DFT results

## pristine (101) facet of anatase TiO₂, C atom (bonded to 3 H and Si; one of 3 alike) of intact adsorbed SiMe3(NMe2), adsorbed at an areal density of 0.86/nm²
PBEsol ΔSCF on r²SCAN+rVV10 geometries results
remark: its lab check passed, but had no case like this
core-level C 1s binding energy (from the vacuum level of the adsorbate-free surface, calibrated to one measured line): 289.83 eV

## bare (001) surface of C54-TiSi₂, C atom (in C3H8N; bonded to 3 H and C) of reacted Ti(NEtMe)4 (split into C9H24N3Ti (on Si and Ti) and C3H8N (on Ti)), adsorbed at an areal density of 0.64/nm²
r²SCAN ΔSCF on r²SCAN+rVV10 geometries results
remark: its lab check passed, but had no case like this; the thin slab distorts; the surface is metastable, as it has a lower form; other products may be lower
core-level C 1s binding energy (from the Fermi level, calibrated to one measured line): 284.90 eV

## silanol-terminated SiO₂ (α-cristobalite, (101) face) with 4.9 single ≡Si–OH sites per nm², C atom (bonded to H, O and 2 C) of intact adsorbed GaMe2(OiPr), adsorbed at an areal density of 0.61/nm²
r²SCAN ΔSCF on r²SCAN+rVV10 geometries results
remark: its lab check passed, but had no case like this
core-level C 1s binding energy (from the vacuum level of the adsorbate-free surface, calibrated to one measured line): 291.84 eV

## HfO₂(001) (monoclinic, hydroxylated, bridging OH at 7.6 nm⁻²), C atom (bonded to 3 H and C; 2.5 Å above the adsorbate-free surface's top heavy atom) of intact adsorbed acetylacetone (enol), adsorbed at an areal density of 0.95/nm²
r²SCAN ΔSCF on r²SCAN+rVV10 geometries results
remark: its lab check passed, but had no case like this; at best metastable, as a reacted form is lower
core-level C 1s binding energy (from the vacuum level of the adsorbate-free surface, calibrated to one measured line): 290.11 eV

## bare Pd(111) slab, C atom (in C5O5W; bonded to O and W; one of 2 alike) of reacted W(CO)6 (split into C5O5W (on Pd) and CO (on Pd)), adsorbed at an areal density of 0.95/nm²
RPBE ΔSCF on r²SCAN+rVV10 geometries results
remark: its lab check passed, but had no case like this; other products may be lower
core-level C 1s binding energy (from the Fermi level, calibrated to one measured line): 285.47 eV

## hydroxylated rutile SnO2(110), with 4.7 terminal OH and 4.7 bridging OH per nm², C atom (in C2H6GaO; bonded to 2 H, C and Ga) of the adsorbed product of the step O-GaEt2* + H2O → O-GaEt(OH)* + C2H6 (earlier: GaEt3 binds at O-H and loses Et as C2H6), coverage 0.78 per nm²
r²SCAN ΔSCF on r²SCAN+rVV10 geometries results
remark: its lab check passed, but had no case like this; the product may have lower forms
core-level C 1s binding energy (from the vacuum level of the adsorbate-free surface, calibrated to one measured line): 289.28 eV

## clean (101̄0) surface of β-Si₃N₄, C atom (bonded to 3 H and O) of intact adsorbed MeOH, adsorbed at an areal density of 0.76/nm²
r²SCAN ΔSCF on r²SCAN+rVV10 geometries results
remark: its lab check passed, but had no case like this; less sure, as electrons probably drifted into a level that the hole pulls down
core-level C 1s binding energy (from the vacuum level of the adsorbate-free surface, calibrated to one measured line): 293.94 eV

## bare Co(0001) slab, C atom (bonded to H and 2 C, and to 2 Co of the surface) of intact adsorbed CoCp2, adsorbed at an areal density of 1.19/nm²
RPBE ΔSCF on r²SCAN+rVV10 geometries results
remark: its lab check passed, but had no case like this; partly dissociated, with a bond stretched by over 18%; at best metastable, as a reacted form is lower
core-level C 1s binding energy (from the Fermi level, calibrated to one measured line): 284.54 eV

## Si(100)-(2×1):F with F–Si–Si–F dimers, C atom (bonded to 2 H, C and Al; one of 3 alike) of intact adsorbed AlEt3, adsorbed at an areal density of 0.85/nm²
PBEsol ΔSCF on r²SCAN+rVV10 geometries results
remark: its lab check passed, but had no case like this; at best metastable, as a reacted form is lower
core-level C 1s binding energy (from the vacuum level of the adsorbate-free surface, calibrated to one measured line): 288.39 eV

## pristine hexagonal La₂O₃(0001), C atom (in C2H5S; bonded to 2 H, C and S) of reacted EtSH (split into C2H5S (on La) and H (on O)), adsorbed at an areal density of 0.83/nm²
r²SCAN ΔSCF on r²SCAN+rVV10 geometries results
remark: its lab check passed, but had no case like this; other products may be lower; a little less sure, as it converged slowly
core-level C 1s binding energy (from the vacuum level of the adsorbate-free surface, calibrated to one measured line): 289.50 eV

## p(2×2) asymmetric-dimer reconstruction of clean Ge(100), C atom (bonded to H, C and S, and to Ge of the surface; one of 2 alike) of intact adsorbed thiophene, adsorbed at an areal density of 0.78/nm²
PBEsol ΔSCF on r²SCAN+rVV10 geometries results
remark: its lab check passed, but had no case like this
core-level C 1s binding energy (from the vacuum level of the adsorbate-free surface, calibrated to one measured line): 289.58 eV

## hydroxylated α-Al2O3(1-102), with 4.1 terminal OH and 4.1 bridging OH per nm², C atom (bonded to H and 2 C; 2.4 Å above the adsorbate-free surface's top heavy atom; one of 2 alike) of intact adsorbed pyridine, coverage 0.82 per nm²
PBEsol ΔSCF on r²SCAN+rVV10 geometries results
core-level C 1s binding energy (from the vacuum level of the adsorbate-free surface, calibrated to one measured line): 290.12 eV